compound & symmetry & case & method & result \\
\hline
HfTaC2 & R-3m & V_C^0 (next to 6 Hf), supercell of 32 atoms & SCAN & density of states within about 0.4 eV of the Fermi level 0.259 states/eV per atom \\
Pb2SnS2Se(11-20) surface & P3m1 & t_film = 6.4 Å & r2SCAN & calculated band gap 0.64 eV \\
CoPdSi2(1 0 0) surface & P21 & t_film = 4.6 Å & SevenNet-0 (machine-learned potential) & surface energy 0.78 J/m² \\
In6Ga6P9Sb2As & Pm & - & HSEsol & calculated band gap 0.83 eV \\